t-phase Hf0.75Zr0.25O2 (P42/nmc) with 3.12% Ca (cation-site basis) and 1.56% compensating O vacancies (O-site basis), stress-free, one quasi-random Hf23Zr8CaO63 cell
functional: r2SCAN+rVV10
effective coordination number of O: 3.3
mean bond length of O: 2.143 Å

Hf0.25Zr0.75O2:Sr (Pca2₁, 6.25% cation-site substitution, 3.12% of O sites vacant for charge balance), stress-free, one quasi-random Zr23Hf7Sr2O62 cell
functional: HSE06 on r2SCAN+rVV10 geometries
remark: not checked against measurements
theoretical band gap (counting any defect levels): 5.06 eV